When cubic Si in Fd-3m (biaxial tension, ε_xx = ε_yy, σ_zz = 0, z ⊥ (110)) is calculated with r2SCAN, the energy relative to the unstrained crystal at 0.8% in-plane biaxial strain is 1.8 meV per atom, the energy relative to the unstrained crystal at 2% in-plane biaxial strain is 10.9 meV per atom, the energy relative to the unstrained crystal at 4% in-plane biaxial strain is 42.4 meV per atom, the energy relative to the unstrained crystal at 6% in-plane biaxial strain is 92.3 meV per atom, the energy relative to the unstrained crystal at 8% in-plane biaxial strain is 158.0 meV per atom and the energy relative to the unstrained crystal at 10% in-plane biaxial strain is 237.1 meV per atom. When an ordered alloy with S on 1 of 8 N sites in AlN in P6_3mc (hexagonal wurtzite, P3m1-symmetric Al8N7S cell with no net charge, stretched along [0001], free of lateral and shear stress) is calculated with r2SCAN (remark: run without spin, though a magnetic state lies lower at the highest stress), the stored elastic energy at 1% elongation is 1.1 meV per atom, the stored elastic energy at 2.5% elongation is 6.9 meV per atom, the stored elastic energy at 5% elongation is 27.4 meV per atom, the stored elastic energy at 7.5% elongation is 60.7 meV per atom, the stored elastic energy at 10% elongation is 104.7 meV per atom and the stored elastic energy at 11.8% elongation is 142.2 meV per atom. When cubic Al2Pt in Fm-3m (cubic fluorite phase, [111] tensile loading, zero lateral and shear stresses) is calculated with r2SCAN, the stored elastic energy at 15% elongation is 121.5 meV per atom. When cubic CaF2 in Fm-3m (C1 fluorite lattice, fully relaxed shear along [11-2] on the (111) plane) is calculated with r2SCAN, the E_strain at shear strain γ = 1.4% is 0.4 meV per atom, the E_strain at shear strain γ = 3.5% is 2.6 meV per atom, the E_strain at shear strain γ = 7% is 10.1 meV per atom, the E_strain at shear strain γ = 10.5% is 22.6 meV per atom and the E_strain at shear strain γ = 14% is 39.7 meV per atom. When InP in F-43m (in tension along [100], other stresses relaxed) is calculated with r2SCAN, the stored elastic energy at 1% elongation is 0.5 meV per atom, the stored elastic energy at 2.5% elongation is 3.1 meV per atom, the stored elastic energy at 5% elongation is 12.7 meV per atom, the stored elastic energy at 7.5% elongation is 29.1 meV per atom, the stored elastic energy at 10% elongation is 52.5 meV per atom and the stored elastic energy at 12.5% elongation is 83.0 meV per atom. When cubic GaAs in F-43m (under (110)[1-10] shear, all other stress components relaxed) is calculated with r2SCAN, the E_strain at shear strain γ = 42% is 327.1 meV per atom, the E_strain at shear strain γ = 45.5% is 368.7 meV per atom, the E_strain at shear strain γ = 49% is 410.6 meV per atom and the E_strain at shear strain γ = 52.5% is 451.8 meV per atom. We ran r2SCAN on cubic Mo in Im-3m (under (123)[11-1] shear, all other stress components relaxed) and found that its E_strain at shear strain γ = 21% is 229.2 meV per atom, its E_strain at shear strain γ = 24.5% is 290.1 meV per atom, its E_strain at shear strain γ = 26.2% is 321.0 meV per atom and its E_strain at shear strain γ = 28% is 351.1 meV per atom. When trigonal La2O3 in P-3m1 (A-type structure, in shear on (10-11) along [-12-10], other stresses relaxed) is calculated with r2SCAN (remark: the indices depend on the axes' setting, which may be turned 180° about c from the usual one), the E_strain at shear strain γ = 1.4% is 0.2 meV per atom, the E_strain at shear strain γ = 3.5% is 1.3 meV per atom, the E_strain at shear strain γ = 7% is 5.1 meV per atom, the E_strain at shear strain γ = 10.5% is 11.6 meV per atom, the E_strain at shear strain γ = 14% is 20.8 meV per atom and the E_strain at shear strain γ = 17.5% is 32.5 meV per atom. When SiO2 in P3121 (α-quartz structure, in shear on (0001) along [-12-10], other stresses relaxed) is calculated with r2SCAN (remark: the indices depend on the axes' setting, which may be turned 180° about c from the usual one; past the peak, where the crystal may have given way; past the first instability in r2SCAN), the E_strain at shear strain γ = 14.9% is 41.1 meV per atom. When hexagonal Si3N4 in P6_3/m (β-Si3N4-type phase, (0001)[-12-10] slip system, shear with all other strains free to relax) is calculated with r2SCAN, the E_strain at shear strain γ = 1.4% is 0.7 meV per atom, the E_strain at shear strain γ = 3.5% is 4.4 meV per atom, the E_strain at shear strain γ = 7% is 17.4 meV per atom, the E_strain at shear strain γ = 10.5% is 39.1 meV per atom, the E_strain at shear strain γ = 14% is 69.3 meV per atom and the E_strain at shear strain γ = 17.5% is 107.8 meV per atom. We ran r2SCAN on NiSi in Pnma (MnP-type structure, axes b < a < c, in tension along [100], other stresses relaxed) and found that its stored elastic energy at 1% elongation is 0.7 meV per atom, its stored elastic energy at 2.5% elongation is 3.6 meV per atom, its stored elastic energy at 3.1% elongation is 5.4 meV per atom, its stored elastic energy at 3.8% elongation is 7.7 meV per atom and its stored elastic energy at 4.1% elongation is 8.9 meV per atom. We ran r2SCAN on hexagonal SiC in P6_3mc (4H, equibiaxial tensile strain in the (11-20) plane, out-of-plane stress relaxed) and found that its energy relative to the unstrained crystal at 12% in-plane biaxial strain is 427.9 meV per atom, its energy relative to the unstrained crystal at 14% in-plane biaxial strain is 555.2 meV per atom, its energy relative to the unstrained crystal at 16% in-plane biaxial strain is 689.4 meV per atom, its energy relative to the unstrained crystal at 18% in-plane biaxial strain is 826.8 meV per atom and its energy relative to the unstrained crystal at 20% in-plane biaxial strain is 963.9 meV per atom. When hexagonal ZnO in P6_3mc (WZ, [10-10] tension, other σ_ij = 0) is calculated with r2SCAN, the stored elastic energy at 1% elongation is 0.5 meV per atom, the stored elastic energy at 2.5% elongation is 2.9 meV per atom, the stored elastic energy at 5% elongation is 11.5 meV per atom, the stored elastic energy at 7.5% elongation is 25.8 meV per atom, the stored elastic energy at 10% elongation is 45.8 meV per atom and the stored elastic energy at 12.5% elongation is 71.0 meV per atom. We ran r2SCAN on NiAl in Pm-3m (in biaxial tension in (110), equal strains in the plane, free along its normal) and found that its energy relative to the unstrained crystal at 12% in-plane biaxial strain is 246.5 meV per atom, its energy relative to the unstrained crystal at 13% in-plane biaxial strain is 277.1 meV per atom and its energy relative to the unstrained crystal at 14% in-plane biaxial strain is 306.9 meV per atom. We ran r2SCAN on cubic InAs in F-43m (under [111] uniaxial tensile stress) and found that its stored elastic energy at 15% elongation is 157.8 meV per atom, its stored elastic energy at 16.4% elongation is 182.5 meV per atom, its stored elastic energy at 17.5% elongation is 202.2 meV per atom, its stored elastic energy at 18.8% elongation is 224.0 meV per atom and its stored elastic energy at 20% elongation is 245.0 meV per atom. When an ordered alloy with Al on 1 of 8 Ga sites in GaN in P63mc (wurtzite structure, neutral Ga7AlN8 cell of symmetry P3m1, in shear on (10-10) along [-12-10], other stresses relaxed) is calculated with r2SCAN, the E_strain at shear strain γ = 1.4% is 0.8 meV per atom, the E_strain at shear strain γ = 3.5% is 5.0 meV per atom, the E_strain at shear strain γ = 7% is 19.8 meV per atom, the E_strain at shear strain γ = 10.5% is 44.0 meV per atom, the E_strain at shear strain γ = 14% is 76.6 meV per atom and the E_strain at shear strain γ = 17.5% is 116.4 meV per atom.